the Co₂PdTe₆ (0001) surface (#162) (no spin) was studied in r2SCAN+rVV10, where its work function equals 5.0 eV.
the FeNi₈ (4 1 1) surface (#139) was studied in r2SCAN meta-GGA, where its work function equals 4.7 eV.
Within r2SCAN meta-GGA, the (10-16) surface of Fe7Co2 (P-3m1) is found to have a work function of 4.2 eV.
the Y₃As₂Se (1 0 3) surface (#71) was studied in r2SCAN meta-GGA, where its work function equals 2.9 eV.
Within r2SCAN meta-GGA, the Ni₃PtSi₄ (2 1 0) surface (#11) (no spin) is found to have a work function of 5.2 eV.
Within r2SCAN meta-GGA, the MgHgIn (10-10) surface (#189) is found to have a work function of 4.0 eV.
Within r2SCAN meta-GGA, the Hf₂ZrSnN (0 1 1) surface (#63) is found to have a work function of 3.6 eV.
Within r2SCAN meta-GGA, the (110) surface of Cd11In (I41/amd) is found to have a work function of 4.0 eV.
Within r2SCAN meta-GGA, the Zr₂Ir (1 1 2) surface (#140) is found to have a work function of 3.8 eV.
Within r2SCAN+rVV10, the Ta₅W (3 1 0) surface (#12) is found to have a work function of 4.9 eV.
Within r2SCAN meta-GGA, the Sc₂Ni₂Zn (2 0 1) surface (#83) (no spin) is found to have a work function of 3.7 eV.
Within r2SCAN meta-GGA, the Hf₂AlGe₃ (1 0 0) surface (#38) is found to have a work function of 4.4 eV.
Within r2SCAN meta-GGA, the FePd₈ (4 1 1) surface (#139) is found to have a work function of 4.9 eV.
The (112) surface of Ba4LaO5 (I4/m) was studied in r2SCAN meta-GGA, where its work function equals 2.4 eV.
the La₄Co (1 1 2) surface (#141) (no spin) was studied in r2SCAN+rVV10, where its work function equals 2.7 eV.
the Hf₅Si₄ (1 1 0) surface (#92) was studied in r2SCAN meta-GGA, where its work function equals 4.4 eV.